First-principles data

At the HSE06 level, a Te$_{Bi}$ center (site 2 of 2) in La$_6$As$_2$SbBi$_3$ (P-1, triclinic) (1/9 substitution) shows a density of states within about 0.4 eV of the Fermi level of 0.132 states/eV per atom.
At the rev-vdW-DF2 level, a Cd$_{Ga}$ center in Ba$_2$Pt$_5$Ga$_4$ (Fmmm, orthorhombic) (1/12 substitution) shows a density of states within about 0.4 eV of the Fermi level of 0.385 states/eV per atom.
According to PBEsol, Ag6Au (Fmmm) has a density of states within about 0.4 eV of the Fermi level of 0.264 states/eV per atom.
According to r²SCAN+rVV10, Ti$_6$Al$_2$N (P-3m1, trigonal) has a density of states within about 0.4 eV of the Fermi level of 0.896 states/eV per atom.
According to HSE06, Mn substituting for Ti (site 4 of 4) in Ti4Ru2NiAl9 (P4mm) (1 in 8) (remark: doubtful: the cells may be in different spin or electronic states, so their differences needn't come from the stated change) has a density of states within about 0.4 eV of the Fermi level of 0.383 states/eV per atom, a spin polarisation near the Fermi level of 5.46 % and a net spin moment of the cell of 6.846 μB.
At the PBEsol level, Mn$_3$Cr$_5$Co (Imm2, orthorhombic) shows a density of states within about 0.4 eV of the Fermi level of 1.246 states/eV per atom, a spin polarisation near the Fermi level of 1.43 % and a largest spin moment on one atom of 1.490 μB.
According to PBEsol, Hf substituting for Zr (14-fold site) in Zr5Si3 (Fmmm) (1 in 20) has a density of states within about 0.4 eV of the Fermi level of 0.931 states/eV per atom.
At the LDA level, Pd$_3$Cu$_4$ (R-3, rhombohedral) (remark: doubtful: the average over energy may be far from the value at the Fermi level itself, and can even change the other way) shows a density of states within about 0.4 eV of the Fermi level of 0.566 states/eV per atom.
At the TM level, a Cl$_{C}$ center (site 3 of 3) in Hf$_4$Ti$_4$C$_5$ (R3m, rhombohedral) (1/10 substitution) shows a density of states within about 0.4 eV of the Fermi level of 0.433 states/eV per atom.
According to PBEsol, an As$_{Al}$ center (6-fold site) in Cu$_2$Al$_3$ (P-3m1, trigonal) (1/18 substitution) has a density of states within about 0.4 eV of the Fermi level of 0.251 states/eV per atom.
At the r2SCAN level, a Rh$_{Os}$ center in CsRb$_2$OsO$_4$ (I-4m2, tetragonal) (1/4 substitution) (remark: doubtful: the cells may differ in a second way, such as a distortion that only some of them made, so their differences needn't come from the stated change) shows a density of states within about 0.4 eV of the Fermi level of 0.228 states/eV per atom and a spin polarisation near the Fermi level of 44.72 %.
According to r2SCAN, a Mn$_{Ti}$ center in TiPo (P6$_3$/mmc, hexagonal) (1/18 substitution) (remark: doubtful: the cell isn't fully relaxed) has a density of states within about 0.4 eV of the Fermi level of 0.776 states/eV per atom, a spin polarisation near the Fermi level of -6.69 %, a net spin moment of the cell of 6.391 μB and a largest spin moment on one atom of 4.448 μB.
According to HSE12s, TiRhPdGa (I-4m2, tetragonal) (remark: doubtful: the average over energy may be far from the value at the Fermi level itself, and can even change the other way) has a density of states within about 0.4 eV of the Fermi level of 0.215 states/eV per atom.
According to MS-B86bl, a v$_{Au}^{×}$ center (next to 6 In and 3 Y) in YAuIn (P31m, trigonal) (27 atoms/cell) has a density of states within about 0.4 eV of the Fermi level of 0.454 states/eV per atom.
At the HSE06 level, FeCo$_3$Ni$_3$ (P6$_3$/m, hexagonal) shows a density of states within about 0.4 eV of the Fermi level of 0.439 states/eV per atom, a spin polarisation near the Fermi level of -50.06 % and a largest spin moment on one atom of 3.267 μB.
According to LDA+U, BaCaFe2O6 (P4/mmm) has a density of states within about 0.4 eV of the Fermi level of 0.353 states/eV per atom, a spin polarisation near the Fermi level of 20.35 % and a largest spin moment on one atom of 3.848 μB.
According to PBEsol, MnFe$_6$Pt$_2$Ni (P4mm, tetragonal) (remark: doubtful) has a density of states within about 0.4 eV of the Fermi level of 1.034 states/eV per atom, a spin polarisation near the Fermi level of -22.14 % and a largest spin moment on one atom of 2.862 μB.
According to HISS, a Ca$_{Mo}$ center in MoP (molybdenum phosphide) (P3m1, trigonal) (1/18 substitution) has a density of states within about 0.4 eV of the Fermi level of 0.310 states/eV per atom.
According to HISS, an As$_{Rh}^{×}$ center in Ca$_2$Rh$_3$As (R-3m, rhombohedral) (24 atoms/cell) has a density of states within about 0.4 eV of the Fermi level of 0.301 states/eV per atom.
At the r²SCAN+SOC level, a Pt$_{W}^{×}$ center (next to 8 Pt and 4 W) in WPt (Amm2, orthorhombic) (36 atoms/cell) shows a density of states within about 0.4 eV of the Fermi level of 0.628 states/eV per atom.
At the PBEsol level, La$_4$Y$_6$Pd$_3$Pt (P1, triclinic) shows a density of states within about 0.4 eV of the Fermi level of 1.153 states/eV per atom and an energy of mixing from La2Y3Pt2 and La2Y3Pd2 in the C2/m structure of -0.365 meV/atom.
At the r²SCAN+rVV10 level, Ga2Al (P4/mmm) shows a density of states within about 0.4 eV of the Fermi level of 0.354 states/eV per atom.
According to r2SCAN, a Mo$_{Ag}$ center in hcp silver (1/36 substitution) (remark: doubtful) has a density of states within about 0.4 eV of the Fermi level of 0.293 states/eV per atom, a net spin moment of the cell of 3.405 μB and a largest spin moment on one atom of 3.057 μB.
According to r2SCAN, an Au$_{Sn}$ center in A15 niobium-tin (1/8 substitution) has a density of states within about 0.4 eV of the Fermi level of 1.070 states/eV per atom.
According to HSE06, Ag substituting for Pd in DyPdBi (F-43m) (1 in 8) (remark: doubtful: the cells may be in different spin or electronic states, so their differences needn't come from the stated change) has a density of states within about 0.4 eV of the Fermi level of 0.493 states/eV per atom, a spin polarisation near the Fermi level of -85.10 %, a net spin moment of the cell of 38.46 μB and a largest spin moment on one atom of 5.041 μB.
At the v2-sregTM level, Cr$_2$FeAl (F-43m, cubic) (remark: doubtful) shows a density of states within about 0.4 eV of the Fermi level of 0.781 states/eV per atom, a spin polarisation near the Fermi level of -87.29 % and a largest spin moment on one atom of 1.644 μB.
At the v2-sregTM level, Zr$_2$Sn (Pnma, orthorhombic) shows a density of states within about 0.4 eV of the Fermi level of 0.868 states/eV per atom.
According to LDA, W$_2$Mo$_5$C$_7$ (P-6m2, hexagonal) has a density of states within about 0.4 eV of the Fermi level of 0.210 states/eV per atom.
According to AM05, Mg$_3$La$_3$AuIn$_2$ (P31m, trigonal) has a density of states within about 0.4 eV of the Fermi level of 0.861 states/eV per atom.
At the HSE06 level, Zn substituting for Nb in L12 NbRu3 (Pm-3m) (1 in 8) shows a density of states within about 0.4 eV of the Fermi level of 0.811 states/eV per atom.
According to r2SCAN, TaNb7AsP7 (P2) has a density of states within about 0.4 eV of the Fermi level of 0.225 states/eV per atom.
At the rMS-RPBEl level, Mo$_3$VS$_3$Te$_5$ (P1, triclinic) shows a density of states within about 0.4 eV of the Fermi level of 0.323 states/eV per atom.